SbVS4 in #187, spins antiparallel between neighbouring (0001) planes; PBE+D3(BJ); magnetic moment: 0.00 μB/atom
Ga3GdO6 in #8; PBE; magnetic moment: 0.70 μB/atom
TaNb2Fe3Si3 in Ima2; PBE; magnetic moment: 0.00 μB/atom
Ni3Pt in #65; PBEsol; magnetic moment: 0.54 μB/atom [expt.: Ni0.75Pt0.25 (alloy): saturation moment per atom = 0.44 μB]
FePdNi2 in R3m, -3% uniaxial strain along [0001]; WC; magnetic moment: 1.09 μB/atom
V3CdO7 in #148; r2SCAN; magnetic moment: 0.00 μB/atom
SnMnIn2Te4 in #121, +1.6% (001) biaxial strain, out-of-plane dimension fixed; PBE; magnetic moment: 0.00 μB/atom
W3FeB8 in P3m1; LDA; magnetic moment: 0.10 μB/atom
V2SrNaF11 in #87; PBE+U; magnetic moment: 0.13 μB/atom
ReWS4 in #187; LDA (remark: doubtful: the run may have ended in a false, metastable or unconverged electronic or spin state); magnetic moment: 0.04 μB/atom
FeCoB2 in Pmc21; r2SCAN; magnetic moment: 0.28 μB/atom
NiFeGe2 in #26, -2.25% equibiaxial strain in (001); PBEsol; magnetic moment: 0.30 μB/atom
MnBiFe2O6 in R3; PBE+U (remark: not the ground state); magnetic moment: 1.22 μB/atom
CrNiO4 in #63, +1.6% equibiaxial strain in (001); PBEsol+U; magnetic moment: 0.33 μB/atom
Ni2Pd in #71, -1% equibiaxial strain in (010); PBEsol; magnetic moment: 0.55 μB/atom
Mn in Im-3m; PBE (remark: not the ground state); magnetic moment: 0.88 μB/atom